DFT results

formula & theory & remark & result \\
\hline
interstitial H$_2$ in low-density a-InGaZnO$_4$ (4.75 g/cm³) & HSE06 (relaxed in HSE06) & a learned potential made the glass; not checked against measurements & standard deviation over void-adjacent sites of the lowest single-step barrier for H$_2$ dissociation into a metal-bound H and a hydroxyl in charge state 0 0.09 eV \\
an interstitial H2 molecule in amorphous In-Ga oxide (In:Ga = 1:5) & HISS & a learned potential made the glass; not checked against measurements & std. dev. among sites neighboring voids of the lowest single-hop E$_a$ for H$_2$ migration (charge 0) 0.39 eV; standard deviation over void-adjacent sites of the lowest single-step barrier for H$_2$ dissociation into a metal-bound H and a hydroxyl in charge state 0 0.23 eV \\